formula; case; functional; remark; BE(Mo 3d5/2) relative to the Fermi edge with single-line experimental calibration [eV]; Mo 3d5/2 BE shift from the substrate signal [eV]; initial-state Mo 3d5/2 chemical shift referenced to the substrate signal [eV]; final-state (screening) contribution to the Mo 3d5/2 binding energy shift from the substrate line [eV]
bare (110)-oriented molybdenum surface; "surface Mo atom (bonded to 10 Mo, and to I of the adsorbate; level with the adsorbate-free surface's top heavy atom; one of 2 alike) beside intact adsorbed HI, adsorbate coverage of 0.89 per nm²"; r2SCAN ΔSCF on r2SCAN+rVV10 geometries; "its lab check passed, but had no case like this; at best metastable, as a reacted form is lower"; 227.70; -0.19; -0.07; -0.12